DFT results

Formula	Symmetry	System	Theory	Remark	Result
KCuCl2	I-42d	+0.75% biaxial strain in the (001) plane	DFT (r2SCAN)	without LO-TO splitting	highest optical phonon frequency at Γ 261 cm^-1
Zn₄InGaO₇	P6₃/mmc	-1.2% (11-20) biaxial strain	SevenNet-0 (machine-learned potential)	-	strain energy per atom 2.190 meV atom⁻¹; direction-averaged in-plane stress σ_ip (positive for tension) -2.347 GPa
Sr₂K₂NiO₂Se₂	I4/mmm	-	hybrid DFT (HSE06)	-	formation enthalpy -1.60 eV atom⁻¹
YPd	Cmcm	uniaxially strained by +2.4% along [010], zero transverse strain	HSE03	without LO-TO splitting	highest optical phonon frequency at Γ 153 cm^-1
Ca6TiO8	Fm-3m	-	DFT-PBEsol	-	computed direct band gap 3.517 eV
In₆P₅As	Pmm2	-	DFT-PBEsol	-	hole conductivity effective mass (directional harmonic mean) 0.087 m0; VRH shear modulus G 31.32 GPa; E_VRH 80.95 GPa; Poisson's ratio from the Hill-averaged bulk and shear moduli 0.292; theoretical Vickers hardness (H_v, empirical model) 4.730 GPa
Y₂ScInN₄	Cmmm	+2.4% (001) biaxial strain	DFT (LDA)	-	computed direct band gap 0.598 eV
NaCaScF6	P3	-	DD-r2SCANH	-	computed direct band gap 12.23 eV
HfPbSi₂O₈	I-4m2	-	DFT (r2SCAN)	-	formation enthalpy -2.67 eV atom⁻¹
MoAs (molybdenum monoarsenide)	P-6m2	uniaxial [0001] strain of -2%	PBEsol+DMFT	-	long-time d-shell moment in the paramagnet (maximum over sites) 0.075 μB; instantaneous d-shell moment (maximum over sites) 1.746 μB; mass enhancement factor 1.115
Sc4GaN5	I4/m	on the lattice of Sc4InN5	DFT-PBEsol	-	computed E_g 0.58 eV
BiSCl (bismuth sulfochloride)	P2₁/m	-	HSE06+D3	without LO-TO splitting	highest optical phonon frequency at Γ 287 cm^-1
TaCuZn₂	P4/mmm	-	vdW-DF-C09	-	atomic volume 13.9 Å³ per atom
CsRbK2I4	P2/m	at 2 GPa	B1WC	-	computed direct band gap 5.082 eV
CaMgY₄O₈	Amm2	-	DFT (r2SCAN)	-	mean Mg–neighbor distance (2 nearest neighbors) 2.079 angstrom
MoRh₂Zn	P4/mmm	-	PET-MAD-S 1.6 (machine-learned potential)	-	atomic volume 14.0 Å³ per atom
In₃Sb₂	P-3m1	-	DFT-PBEsol	-	formation enthalpy 0.01 eV atom⁻¹
Nb₄AuSiC₂	P-6m2	-	PET-MAD-S 1.6 (machine-learned potential)	without LO-TO splitting	highest optical phonon frequency at Γ 596 cm^-1
CuCNTe	R3m	-	PET-OMat-S+D3(BJ) (machine-learned potential)	-	atomic volume 22.8 Å³ per atom
MnPd2Pb	Fm-3m	-	optB86b-vdW	-	atomic volume 17.0 Å³ per atom
WRu₂Cu	P4/mmm	-	DFT (LDA)	-	formation enthalpy 0.24 eV atom⁻¹
TlBiF₆	R-3m	-	DFT (r2SCAN)	-	atomic volume 17.3 Å³ per atom
Ag2HgSnS3Se	Cm	-1% uniaxial strain along [010]	DFT (r2SCAN)	-	a 8.288 angstrom; lattice constant b 8.083 angstrom; length of lattice vector c 7.331 angstrom; density 5.800 g/cc; mean nearest-neighbour (NN) spacing 2.488 angstrom; shortest Sn nearest-neighbour distance 2.422 angstrom
K₄Ba₄As₃P	P-43m	-	DFT (r2SCAN)	-	formation enthalpy -0.95 eV atom⁻¹